monoclinic hafnium(IV) oxide (space group #14), complex of substitutional Ba on the Hf site and substitutional S on the O site by HSE06 hybrid DFT => (2+/0) transition level above the valence band 2.31 eV, (2+/0) transition level below the conduction band 3.38 eV, (0/2-) transition level above the valence band 2.75 eV, (0/2-) transition level below the conduction band 2.93 eV
discandium trisulfide (space group #2), substitutional Mg on the Sc site, crystallographic site 2i, (x, y, z) = (0.33, 0.75, 0.75) by r2SCAN with HSE06 band edges => (0/1-) acceptor level above the valence band 0.02 eV, (0/1-) acceptor level below the conduction band 2.21 eV
cadmium monosulfide (space group #186), substitutional In on the Cd site, crystallographic site 2a located at 0, 0, 0 by HSE06 hybrid DFT => (1+/0) donor level above the valence band 2.16 eV, (1+/0) donor level below the conduction band 0.03 eV
hexagonal boron nitride, complex of substitutional C on the B site and antisite N on the B sublattice by PBE0 => (2+/1+) double donor level above the valence band 0.98 eV, (1+/0) donor level above the valence band 3.18 eV, (0/1-) acceptor level above the valence band 4.89 eV
Ag2GaAlTe4 (space group #82), vacant Ag site, 2c (0, 0.5, 0.25) by r2SCAN+rVV10 with HSE06 band edges => (0/1-) acceptor level above the valence band 0.05 eV, (0/1-) acceptor level below the conduction band 1.59 eV
MgCdO2 (space group #166), substitutional Tb on the Cd site by HSE06 hybrid DFT (remark: 4f levels left out) => (1+/0) donor level above the valence band 2.92 eV, (1+/0) donor level below the conduction band 0.02 eV
RbDyS2 (space group R-3m), Mg on Dy's site by HSE06 hybrid DFT (remark: 4f levels left out) => (1+/1-) transition level above the valence band 0.63 eV, (1+/1-) transition level below the conduction band 2.57 eV
SrSnSi3O9 (space group #188), substitutional Sb on the Sn site by DD-RSH-CAM => (1+/1-) transition level above the valence band 6.53 eV, (1+/1-) transition level below the conduction band 1.77 eV